PBE gives a neutral carbon antisite on the germanium site (C(Ge)) in Si2CGe (space group #115) (32-atom host supercell, chemical potentials taken from the elemental phases) an energy of formation of -0.6 eV.
r2SCAN gives a neutral silicon antisite on the germanium site (Si(Ge)) (site 7 of 7) in Sn4Ge7Si (space group #156) (36-atom host supercell, chemical potentials taken from the elemental phases) (remark: doubtful: it includes the strain energy of another functional's geometry) an energy of formation of 0.2 eV.
r2SCAN predicts that a neutral oxygen vacancy (V(O)) (site 5 of 6) in ordered In0.5Ga1.5O3 (space group #8) (30-atom host supercell, chemical potentials taken from the elemental phases) (remark: doubtful: it includes the strain energy of another functional's geometry) has an energy of formation of 4.9 eV.
LDA gives a neutral Te vacancy in a sheet of GaGeTe (24-atom cell, from the pure elements) (remark: doubtful: it includes the strain energy of another functional's geometry) an energy of formation of 2.6 eV.
RPBE predicts that a neutral Ge vacancy (site 4 of 5) in Ge7Si (space group C2/m) (32-atom cell, Ge-rich) (remark: doubtful: it includes the strain energy of another functional's geometry) has an energy of formation of 1.7 eV.
LAK gives a neutral silicon vacancy (V(Si)) in Co3NiSi8 (space group #221) (24-atom host supercell, chemical potentials taken from the elemental phases) (remark: doubtful: it includes the strain energy of another functional's geometry) an energy of formation of 2.2 eV.
PBE predicts that a neutral Mo vacancy in WMoS2Se2 (space group P3m1) (24-atom cell, from the pure elements) (remark: doubtful: it includes the strain energy of another functional's geometry) has an energy of formation of 5.5 eV.
PBEsol gives a neutral germanium vacancy (V(Ge)) (site 5 of 6) in SnSi5Ge6 (space group #156) (48-atom host supercell, chemical potentials taken from the elemental phases) (remark: doubtful) an energy of formation of 0.7 eV.
MACE-MPA-0+D3(BJ) (machine-learned potential) gives the neutral selenium self-interstitial (Se(i)) in Se (space group #152) (27-atom host supercell, chemical potentials taken from the elemental phases) (remark: doubtful: it relaxed to a cell whose proportions differ from the given one's by over 8%) an energy of formation of 0.4 eV.
PBE gives a neutral gallium antisite on the indium site (Ga(In)) (site 1 of 2) in ordered InAl0.5Ga0.5S3 (space group #146) (30-atom host supercell, chemical potentials taken from the elemental phases) an energy of formation of 0.1 eV.
PBE+D4 predicts that the neutral oxygen interstitial (O(i)) in GaAl5P6 (space group #1) (48-atom host supercell, chemical potentials taken from the elemental phases) (remark: doubtful: it includes the strain energy of another functional's geometry) has an energy of formation of -1.7 eV.
PBE gives a neutral titanium antisite on the niobium site (Ti(Nb)) (site 1 of 2) in Ti4Nb3Al9 (space group #123) (32-atom host supercell, chemical potentials taken from the elemental phases) (remark: doubtful: it includes the strain energy of another functional's geometry) an energy of formation of -0.3 eV.